Computed values

compound, symmetry, system, theory, density of states within about 0.4 eV of the Fermi energy [states/eV per atom]
In₅Sn₂, C2/m, "Hᵢ× defect, 28 atoms/cell", DFT-HSE06, 0.415